DFT results

Q: What does PBEsol+DMFT give for CsRbNbCl4Br2 (space group I-4m2) (+3% uniaxial strain along [001], other dimensions held)?
A: The largest lasting moment of a d shell in the paramagnet is 0.925 μB and the largest instantaneous moment of a d shell is 1.610 μB.

Task: estimate the PBEsol+DMFT result for Fe6PtPd (space group Fm-3m).
Answer: largest lasting moment of a d shell in the paramagnet 2.041 μB and largest instantaneous moment of a d shell 2.514 μB

Q: What does PBEsol+DMFT give for Fe2Mn (space group C2/m) ([010] axis strained uniaxially by +3%)?
A: The largest lasting moment of a d shell in the paramagnet is 0.801 μB, the largest instantaneous moment of a d shell is 2.220 μB and the mass enhancement of the quasiparticles is 2.060.

Q: What does PBEsol+DMFT give for Sc3Mn2IrSnGe2 (space group Amm2)?
A: The largest lasting moment of a d shell in the paramagnet is 2.929 μB and the largest instantaneous moment of a d shell is 3.219 μB.

Q: What does PBEsol+DMFT give for FeCo2B (space group Pnma) (under biaxial strain of -0.5% in the (100) plane)?
A: The largest lasting moment of a d shell in the paramagnet is 1.547 μB, the largest instantaneous moment of a d shell is 2.226 μB and the mass enhancement of the quasiparticles is 2.464.

Task: estimate the PBEsol+DMFT result for TiCu2Zn (space group P4/mmm) (lattice parameters set to MnCu2Zn values).
Answer: largest lasting moment of a d shell in the paramagnet 0.312 μB, largest instantaneous moment of a d shell 1.695 μB and mass enhancement of the quasiparticles 1.214

Q: What does PBEsol+DMFT give for FeCo2S4 (space group C2/m)?
A: The largest lasting moment of a d shell in the paramagnet is 0.617 μB, the largest instantaneous moment of a d shell is 1.691 μB and the mass enhancement of the quasiparticles is 1.652.

Q: What does PBEsol+DMFT give for Ni5Ag3 (space group Fmmm) ([100] axis strained uniaxially by -2.4%)?
A: The largest lasting moment of a d shell in the paramagnet is 0.455 μB, the largest instantaneous moment of a d shell is 1.021 μB and the mass enhancement of the quasiparticles is 3.059.